1. ZrNi4Au4 in I4/mmm: r2SCAN formation energy -0.09 eV/atom
2. Ca3PBrCl2 in P4/mmm: BEEF-vdW volume 28.1 Å³/atom
3. trigonal manganese titanium antimonide MnTiSb<sub>2</sub> in P-3m1, spins up-up-down: PBEsol magnetic moment 0.28 μB/atom
4. tetragonal GeSnTe<sub>2</sub> in P4/mmm, +3% shear strain between [001] and [110]: PBEsol calculated band gap 0.00 eV
5. Pd9NiSn2 in P4/mmm: PET-OMat-S (machine-learned potential) shear modulus (Hill average) 45.85 GPa, Young's modulus (Hill average) 124.9 GPa, elastic constant C11 188.6 GPa, elastic constant C12 129.4 GPa, elastic constant C13 134.5 GPa, elastic constant C33 186.1 GPa
6. IrBiS in P213, -3.6% uniaxial strain along [001]: PBEsol volume 18.9 Å³/atom
7. Ba2Ir2Al7Cd in P2/m: PBEsol formation energy -0.44 eV/atom
8. trigonal AlP<sub>2</sub>N<sub>3</sub> in P-3m1: LDA calculated band gap 0.00 eV
9. Zn3HgSe4 in Fmm2, Amm2 order: Stillinger-Weber (force field) transverse speed of sound in a polycrystal 2.042 km/s, elastic Debye temperature 236.1 K
10. cubic Cu<sub>4</sub>As<sub>6</sub>N<sub>12</sub>O in I-43m, at 6 GPa: r2SCAN (remark: doubtful: the average over energy may be far from the value at the Fermi level itself, and can even change the other way) density of states within about 0.4 eV of the Fermi level 0.465 states/eV per atom, spin polarisation near the Fermi level -58.79 %
11. orthorhombic Mo<sub>3</sub>NP in Cmcm: MACE-MPA-0 (machine-learned potential) (remark: doubtful: the cell is unstable against strain in DFT) bulk modulus 260 GPa
12. trigonal Ta<sub>3</sub>TiC<sub>2</sub>Pb<sub>2</sub> in P3m1: PBEsol+DMFT largest lasting moment of a d shell in the paramagnet 0.088 μB, largest instantaneous moment of a d shell 1.578 μB, mass enhancement of the quasiparticles 1.031